tetragonal Y$_{2}$Co$_{4}$GaGe$_{3}$ (yttrium cobalt gallium germanide) (space group P$\bar{4}$m2, no. 115) | hybrid DFT (HSE06) | D(E) averaged from about 0.4 eV below to about 0.4 eV above E$_{F}$: 0.487 states/eV per atom
rhombohedral Zn$_{3}$Si$_{3}$WO$_{12}$ (space group R3, no. 146), Ga$_{Si}$, 1 in 6 | DFT-PBEsol | total magnetic moment per cell: 1 Bohr magnetons | largest single-site spin moment (m$_{max}$): 0.456 Bohr magnetons
orthorhombic HfZrMoSi$_{2}$ (hafnium zirconium molybdenum silicide) (space group Cmmm, no. 65) | DFT-PBEsol | bulk elastic modulus: 180 GPa
trigonal Sc-Zn-In compound ScZnIn (space group P31m, no. 157), Mg$_{Zn}$ (next to 3 In and 6 Sc), 1 in 9 | DFT (r2SCAN) | lattice parameter a: 7.717 Å | unit cell dimension c: 3.487 Å | mean dopant-site bond length (CN = 9): 2.974 Å | volume change per atom: 1.535 %
monoclinic RbTlCdSe$_{2}$ (rubidium thallium cadmium selenide) (space group C2/m, no. 12), (010) face, 4.4 Å film | PBEsol+D3(BJ) | electron affinity χ: 1.67 eV
orthorhombic manganese(II) sulfide (space group Cmc2$_{1}$, no. 36), Sb$_{S}$, 1 in 16 | DFT (LDA) (remark: doubtful) | total magnetic moment per cell: 0.269 Bohr magnetons | largest single-site spin moment (m$_{max}$): 4.204 Bohr magnetons
2H-niobium disulfide, Ir$_{Nb}$, 1 in 8 | vdW-DF3-opt1 (remark: doubtful: the cells may differ in a second way, such as a distortion that only some of them made, so their differences needn't come from the stated change) | D(E) averaged from about 0.4 eV below to about 0.4 eV above E$_{F}$: 0.401 states/eV per atom
orthorhombic lanthanum titanium trioxide (space group Pnma, no. 62), Ru$_{Ti}$, 1 in 8 | r2SCAN+rVV10 | D(E) averaged from about 0.4 eV below to about 0.4 eV above E$_{F}$: 0.274 states/eV per atom | degree of spin polarisation around E$_{F}$: 79.92 % | total magnetic moment per cell: 5.993 Bohr magnetons | largest single-site spin moment (m$_{max}$): 0.668 Bohr magnetons
tetragonal V-Mo-W-Pd compound V$_{2}$MoWPd$_{8}$ (space group I4/mmm, no. 139) | SevenNet-l3i5 (machine-learned potential) | bulk elastic modulus: 214 GPa
Ba3CaAu (space group Pm-3m), neutral Ca vacancy, 35-atom cell | DFT (r2SCAN) | D(E) averaged from about 0.4 eV below to about 0.4 eV above E$_{F}$: 1.228 states/eV per atom
Mn$_{8}$N (manganese nitride), film with its surfaces parallel to the (111) planes, about 8 Å thick, with Fe for the outermost Mn | DFT-PBEsol (remark: doubtful) | net spin moment: 0.90 Bohr magnetons per atom
hexagonal Y-Pt-Ni compound YPt$_{2}$Ni$_{3}$ (space group P6/mmm, no. 191), Lu$_{Y}$, 1 in 6 | PET-OMat-S (machine-learned potential) | substitutional energy: -0.04 eV
rhombohedral CsAcS$_{2}$ (cesium actinium sulfide) (space group R$\bar{3}$m, no. 166) | hybrid DFT (HSE06) | theoretical minimum direct band gap: 3.713 eV
tetragonal Li$_{2}$AgAsS$_{4}$ (space group I$\bar{4}$2m, no. 121), (100) face, 5.5 Å film | r2SCAN+rVV10 | specific surface energy: 0.58 J/m^2
AgO (space group P42/mmc) | DFT (r2SCAN) | D(E) averaged from about 0.4 eV below to about 0.4 eV above E$_{F}$: 0.485 states/eV per atom | polycrystalline shear modulus in the Voigt-Reuss-Hill approximation: 8.15 GPa | VRH Young's modulus: 23.91 GPa | c$_{11}$: 139.8 GPa | c$_{12}$: 85.22 GPa | c$_{13}$: 117.3 GPa
tetragonal ordered In$_{0.2}$Al$_{0.8}$Sb (space group I$\bar{4}$, no. 82), (100) face, 4.9 Å film | PET-OMat-S (machine-learned potential) | specific surface energy: 0.76 J/m^2